Computed values

Compound & Symmetry & Case & Functional & Cell volume per atom [Å^3/atom] \\
\hline
cubic MnPbPd2 & Fm-3m, cubic & -1.2% biaxial strain in the (001) plane & PET-OMat-S (machine-learned potential) & 18 \\
monoclinic IrP2RhS2 & P2_1, monoclinic & - & HSE & 15 \\
orthorhombic MgNOY & Pmc2_1, orthorhombic & - & LDA & 14 \\
tetragonal Cu3V2 & I4/mmm, tetragonal & - & MACE-MPA-0 (machine-learned potential) & 13 \\
tetragonal Au2CdGeTe4 & I-42m, tetragonal & - & PET-MAD-S 1.6 (machine-learned potential) & 32 \\
cubic AlCoLiV & F-43m, cubic & -1.2% biaxial strain in the (001) plane & HSE & 11 \\
monoclinic Ag2LiNbSSe3 & Cm, monoclinic & - & vdW-DF3-opt1 & 27 \\
In2Ga2S3Se & R3m & - & BEEF-vdW & 27 \\